First-principles data

When PdCo3GeSi3 (R3) is calculated with DFT (PBEsol), the V/N is 11.7 Å^3/atom.

We ran DFT (PBEsol) on MnZn (Pm-3m) (remark: doubtful) and found that its ν_VRH is 0.365.

When CTe3S (Cm) is calculated with rev-vdW-DF2, the ΔHf is 0.67 eV per atom.

We ran DFT (PBEsol) on TiN (+1.5% uniaxial deformation along [111]) and found that its electronic DOS in a window of about ±0.2 eV centered on the Fermi energy is 0.405 states/eV per atom, its mean Fermi velocity ⟨vF⟩ is 7.288 10⁵ m/s, its ΔE vs. the undeformed cell is 2.728 meV per atom and its tension-positive uniaxial stress is 6.240 GPa.

We ran MACE-MPA-0 (machine-learned potential) on Bi4As (I4/mmm) (remark: doubtful: it relaxed to a cell whose proportions differ from the given one's by over 8%) and found that its elastic stiffness coefficient c44 is 15.86 GPa.

We ran DFT (PBE) on brookite TiO2 (Pbca) (+1.5% uniaxial deformation along [010]) and found that its hole effective mass (harmonic mean over directions) is 1.482 mₑ, its ΔE vs. the undeformed cell is 1.306 meV per atom and its tension-positive uniaxial stress is 2.701 GPa. In experiments on unstrained TiO2 (anatase, I41/amd), the hole mass is 0.8 m_e (298 K).

When Nb5C6 (P63/mcm) is calculated with PET-OMat-S (machine-learned potential), the lowest optical phonon frequency at Γ (imaginary shown as negative) is 118.4 cm^-1.

When MnFeGe2 (P21) (uniaxial strain ∥ [100]: +1.6%, transverse dimensions constant) is calculated with r2SCAN meta-GGA, the electronic DOS in a window of about ±0.2 eV centered on the Fermi energy is 0.512 states/eV per atom, the degree of spin polarisation around EF is -3.18 % and the maximum local spin moment is 2.781 μB.

We ran PBEsol+SOC on hexagonal ZnSe (biaxially strained by -1% in the (0001) plane) and found that its computed Eg is 0.95 eV. In the lab, unstrained ZnSe (wurtzite, P63mc) shows a band gap of 2.8 eV (300 K, direct).

We ran DFT (PBE) on PdCuAuSn (F-43m) (under an applied pressure of 5 GPa) and found that its electronic DOS in a window of about ±0.2 eV centered on the Fermi energy is 0.380 states/eV per atom and its mean Fermi velocity ⟨vF⟩ is 8.738 10⁵ m/s.

When Rb2Cu2SeTe (P4mm) is calculated with r2SCAN meta-GGA, the hole effective mass (harmonic mean over directions) is 0.708 mₑ.

We ran revPBE on a two-dimensional crystal of SnSb2Te4 and found that its electron affinity (EA) is 4.08 eV.